Calculated properties

According to PBE+D3(BJ), a free-standing 2D crystal of orthorhombic ordered Sb$_{2}$Se$_{1.5}$S$_{1.5}$ (space group Pmn2$_{1}$, no. 31) (1 layer) has a mean distance to the nearest neighbour of 2.586 Å, a height between the outermost atoms of 6.564 Å, a lattice constant a of 3.904 Å and a lattice constant b of 9.267 Å.
At the DFT-PBEsol level, hexagonal ordered Hf$_{0.25}$Zr$_{0.75}$(11$\bar{2}$0) surface (space group P$\bar{6}$m2, no. 187) (7.9 Å film) shows a mean distance to the nearest neighbour of 3.000 Å, a distance between the film's outermost nuclei of 6.079 Å and a shortest distance between two atoms of 2.984 Å.